Computed values

| Crystal | Symmetry | Method | Result |
|---|---|---|---|
| cubic V4SiTe8 | F-43m, No. 216 | DFT-PBEsol | ρ_calc 6.716 g/cm^3; average nearest-neighbor distance 2.584 angstrom; a-axis length 10.74 angstrom; mean first-shell distance at the Te site 2.586 angstrom |
| cubic Ba2ZrTaO6 | Fm-3m, No. 225 | DFT-PBEsol | softest optical mode frequency at q = 0 (negative if unstable) 105.4 cm^-1; electron-phonon coupling strength λ 0.198; electronic MFP λe (T = 300 K) 14.93 nm |
| PtPd | I41/amd | TPSS | ΔEf -0.02 eV per atom |
| rhombohedral ZnSiN2 | R3m, No. 160 | rev-vdW-DF2 | ΔEf -0.62 eV per atom |